DFT results

We ran DFT (r2SCAN) on orthorhombic ZnSiSb<sub>2</sub> (Pna2<sub>1</sub>) and found that its reciprocal of the direction-averaged inverse hole effective mass is 0.142 m₀. We ran DFT (LDA) on Na2CdSTe (P3m1) and found that its reciprocal of the direction-averaged inverse hole effective mass is 0.308 m₀. We ran r²SCAN+D3(BJ)-ATM+SOC on C6Br6 (P21/c) (-1.5% biaxial strain in the (100) plane) and found that its reciprocal of the direction-averaged inverse hole effective mass is 2.260 m₀. When triclinic niobium pentaiodide (P-1) (external pressure of 6 GPa) is calculated with r²SCAN+D3(BJ), the reciprocal of the direction-averaged inverse hole effective mass is 0.355 m₀. When monoclinic Si<sub>2</sub>H<sub>2</sub>Cl<sub>4</sub> (P2<sub>1</sub>/c) (+0.5% [001] uniaxial strain) is calculated with hybrid DFT (HSE06) (remark: doubtful), the reciprocal of the direction-averaged inverse hole effective mass is 6.807 m₀. We ran DFT (LDA) on rhombohedral boron monoselenide (R-3m) (external pressure of 2 GPa) and found that its reciprocal of the direction-averaged inverse hole effective mass is 0.513 m₀. When triclinic C<sub>10</sub>H<sub>6</sub>O<sub>2</sub> (P-1) is calculated with HSE06+D3 (remark: doubtful), the reciprocal of the direction-averaged inverse hole effective mass is 1.798 m₀. When hexagonal tungsten ditelluride (P-6m2) (-1% equibiaxial strain in (0001)) is calculated with TASK, the reciprocal of the direction-averaged inverse hole effective mass is 0.585 m₀.